compound	space group	case	functional	calculated minimum direct band gap [eV]
orthorhombic CKNS(010) slab	-	film 13.1 angstroms in thickness	HSE06@PBE	5.353
La$_{4}$N$_{2}$SSe$_{2}$(010) slab	C2/m, monoclinic	film 4.0 angstroms in thickness	HSE06	2.192
Cd3ZnS3Se	Cm	(010) surface, 4.1 Å film	HISS	3.814
AlBiTe$_{3}$(010) slab	P2$_{1}$/m, monoclinic	film 8.3 angstroms in thickness	HSE06	1.542
Cs$_{5}$CuSb$_{2}$(11-20) slab	R-3m, rhombohedral	film 9.5 angstroms in thickness	HSE06	0.548
Cs$_{2}$GeSeTe(010) slab	P2$_{1}$/m, monoclinic	film 6.6 angstroms in thickness	PBEsol	1.569
ordered Mg$_{0.2}$Zn$_{0.8}$Se$_{0.8}$Te$_{0.2}$	Imm2, orthorhombic	-	PBEsol	1.124
ClO$_{2}$SbSr(100) slab	Cmcm, orthorhombic	film 11.3 angstroms in thickness	HSE06	2.865
O$_{6}$RaSb$_{2}$	P-31m, trigonal	-	HSEsol	4.696
CdPb$_{2}$Se$_{3}$(10-10) slab	P-3m1, trigonal	film 7.3 angstroms in thickness	r2SCAN	1.254
IrPTe	Pbca	(001) surface, 12.2 Å film	HSE06	1.263
S$_{4}$SnZr	P2$_{1}$/m, monoclinic	nanosheet, 2L	HISS	2.671
AsMgPSi	-	film, in (010) orientation,, ~8 Å slab cut parallel to the {110} planes of the tetragonal parent structure	HSE12	1.827
ordered Rb$_{2}$Se$_{0.5}$Te$_{0.5}$(11-20) slab	R-3m, rhombohedral	film 11.6 angstroms in thickness	HSE06	2.300
Pb$_{3}$STe$_{3}$Zn	Amm2, orthorhombic	-	HSE06	1.238
Au$_{2}$BrCs$_{3}$(110) slab	P4/mmm, tetragonal	film 8.9 angstroms in thickness	HSE06	2.560